compound & space group & case & theory & remark & result \\
\hline
interstitial Sr atom in amorphous hydrogenated silicon nitride, a-SiN:H, containing 20 at.% H & - & charge state 0, averaged over cells & PBEsol on r2SCAN geometries & not checked against measurements; the glass is a bond-switching model; a lower path may be missing; the guest binds to a flaw of the glass in some cells & barrier to migrate 10 Å from its lowest site 3.02 eV \\
4H-SiC & P63mc & Al on Si's site next to Sc on Si's site, 4H polytype, charge -1, spin 1/2, on the hexagonal site of Si and the quasi-cubic site of Si, about Cs symmetry, nucleus: Si with 4 C at 1.83 to 1.88 Å, 1.83 Å from the atom with the most spin, mean of 2 alike & PBEsol on HSE06 geometries & the isotropic part lacks core polarization & isotropic ²⁹Si hyperfine coupling a 18.0 MHz; axial ²⁹Si hyperfine coupling b (A∥ = a + 2b) 0.26 MHz \\
amorphous SiO2 slab bearing 4.1 OH per square nanometer of surface & - & band of the Si-O stretch of O bonded to Hf and Si (one mode per cell) at the reacting site before the step O-H* + O-Hf(OH)3* → (O)2Hf(OH)2* + H2O (earlier: HfCl4 binds at O-H and loses Cl as HCl, then H2O replaces the grafted group's Cl with OH, releasing HCl (three times)), cell area 1.5 nm² & PBEsol & not checked against measurements; one small patch, and a learned potential made the glass & infrared intensity (per cell, field normal to the surface) 230 km/mol \\
SrO & Fm-3m & brittle cleavage parallel to the (110) crystallographic plane, interlayer spacing 1.82 Å at the cut, mixed Sr/O termination on both faces & r²SCAN & - & rigid separation energy (at a rigid opening of 1.05 Å) 1.406 J/m²; rigid separation energy (at a rigid opening of 1.4 Å) 1.874 J/m²; rigid separation energy (at a rigid opening of 1.9 Å) 2.350 J/m²; rigid separation energy (at a rigid opening of 2.6 Å) 2.723 J/m²; rigid separation energy (at a rigid opening of 3.6 Å) 2.935 J/m²; rigid separation energy (rigidly separated, far apart) 3.024 J/m² \\
C on N's site with added H near the interface of Al2O3 on GaN(0001) & - & 4.1 Å deep in GaN, interface 1, Ga-face (0001) GaN/Al2O3 & r²SCAN & one site in one model; not checked against measurements & binding energy (positive if bound) relative to interstitial H 5.1 Å into the GaN (Fermi level at the VBM of GaN) 0.68 eV; binding energy (positive if bound) relative to interstitial H 5.1 Å into the GaN (Fermi level at mid-gap of GaN) 1.06 eV; binding energy (positive if bound) relative to interstitial H 5.1 Å into the GaN (Fermi level at the CBM of GaN) 0.83 eV \\
reaction Al(C2H5)(Cp)* → Al(Cp)* + C2H5* on Al/Cu-terminated θ-CuAl2(101) & - & - & RPBE//rev-vdW-DF2 & - & activation barrier from the adsorbed reactant 0.48 eV \\
O_i point defect near the interface of a-Al2O3 on a-InGa3Zn2O8 & - & 1.9 Å into the amorphous InGa3Zn2O8 from interface 1, bonded to 2 Ga + 1 Zn at charge +1, bonded to 1 Ga + 1 In + 1 Zn at charge -2, Fermi level at the VBM of amorphous InGa3Zn2O8, against O2 molecules & HSE06 & one site in one model; its depth differs with its charge; not checked against measurements & formation energy (charge -1) 3.52 eV \\
oxidation of the Ge–Ge bond in the germanium cluster model GeH2(GeH3)–GeH3 by HO2⁻ in aqueous solution & - & 4 additional explicit water molecules, 1 M etchant, single-step oxidation & B3LYP-D4/C-PCM & this method missed its lab check; ωB97M-V's barriers for Ge and SiGe are far above those from measured etch rates & Gibbs energy rise at 25 °C (between the two points that set ωB97M-V's barrier) 116.5 kJ/mol \\
O_i point defect near the interface of a-HfO2 on a-SiO2 & - & on the a-HfO2 side, 5.3 Å from interface 1, bonds: 2 O at charge +2, 3 Hf at charge -2 & HSE06 & one site in one model; a metastable level; the glass itself may hold the carrier; the defect moves or rebonds away from this site; not converged with the cell's size; this method missed its lab check & transition level above valence band of amorphous HfO2 (+1/0) 0.94 eV; transition level below conduction band of amorphous HfO2 (+1/0) 4.62 eV; transition level above valence band of amorphous SiO2 (+1/0) 1.68 eV; transition level below conduction band of amorphous SiO2 (+1/0) 5.79 eV \\
monoclinic HfO2 & - & Sn_Hf–H_i, spin magnetic moments of 1 and 0 μB in charge states 0 and -1, respectively, metastable in charge state 0 & DD-r2SCAN + one-dimensional multiphonon theory with HSE06 coupling & one charge is never the lowest (negative U); it has rearranged away from the named sites; one vibration describes it poorly; such values missed their lab check badly, and real capture can be far faster & direct multiphonon capture cross-section at 300 K (electron capture at charge 0) 2.1e-19 cm² \\
amorphous In-Ga-Zn-O (In:Ga:Zn = 5:1:6) & - & O atom (of those within 4 Å) whose 1s level changes most at an O vacancy holding one H (charge +1) & LAK on r2SCAN geometries & such values missed their lab check; a learned potential made the glass; some sites include a lasting rearrangement of the glass & size of the quadrupole coupling C_Q of ¹⁷O (mean over the 7 sites where it's bonded to 1 In and 3 Zn) 2.50 MHz \\
a single Al adatom on Si(100)-(2×1), with one OH and one H on each dimer, and every OH on the same side of the row & - & - & PBEsol & the same calculation in r2SCAN+rVV10 missed its lab check on metal adatoms; the adatom is only metastable, as it can react with the surface & adsorption energy from the free atom (negative if bound) -2.206 eV \\
SiCl4(ads) → SiCl3(ads) + Cl(ads) over O-precovered (12.3 per nm²) Ru/Si-terminated RuSi(110) of the CsCl type & - & surface cell area 0.97 nm² & harmonic transition-state theory on r2SCAN+rVV10//rev-vdW-DF2 & the same calculation in rev-vdW-DF2 missed its lab check on clean surfaces' barriers; the surface itself rearranges; the layer rearranges into a lower form than its reference; an adsorbed state may be short-lived; the layer has a lower arrangement that the search missed; counts from the reactant's rearranged layer; the search may have missed a lower arrangement of the layer; may include a further rebuilding of the surface; only an estimate, as no saddle converged; may be too fast, as any rise to the separated fragments isn't counted; DFT didn't follow the whole path & log10 of the forward rate constant in s⁻¹ (200 °C) -10.5; log10 of the forward rate constant in s⁻¹ (300 °C) -6.4; log10 of the forward rate constant in s⁻¹ (400 °C) -3.6 \\
zeta-Nb2O5 & - & Ni_i defect & G₀W₀@r2SCAN + r2SCAN relaxation energies & a lower state may be missing; less sure for a partly filled d or f shell; a charge may not be stable; the host's gap is unsure; not converged with the cell's size; not checked against measurements & transition level above valence band (+4/+3) 1.23 eV \\
decomposition of chemisorbed or physisorbed CH3C(CH)O to surface-bound CH3CCH and O on Co/Si-terminated CoSi2(110) & - & - & optB88-vdW//rev-vdW-DF2 & not checked against measurements & reaction energy (each species adsorbed separately) -1.11 eV \\
alpha-Al2O3 & R-3c & Ge on Al's site next to Ge on Al's site, charge 0, atom: Ge with 6 O at 2.04 to 2.39 Å, part of the defect & r²SCAN & - & Bader charge of Ge (ground state) 1.37 e \\